| Formula | Space group | Theory | Shear modulus [GPa] | Young's modulus [GPa] | Poisson ratio | Density [g/cm³] | Hydrostatic bulk modulus [GPa] | Universal anisotropy index |
|---|---|---|---|---|---|---|---|---|
| Mo2Cs3Cl9 | P63/mmc | r²SCAN+U+rVV10 | 9.0 | 22.7 | 0.26 | 3.70 | 15.9 | 0.22 |
| Bi4Ni3 | C2/m | DFT (r2SCAN) | 34.6 | 89.9 | 0.30 | 11.1 | 74.8 | 0.24 |
| Cd3Se3O10 | P21 | DFT (r2SCAN) | 15.1 | 41.3 | 0.37 | 5.30 | 48.1 | 2.3 |
| Al3LaCaO7 | Cmm2 | DFT (r2SCAN) | 58.8 | 152 | 0.29 | 3.94 | 119 | 0.26 |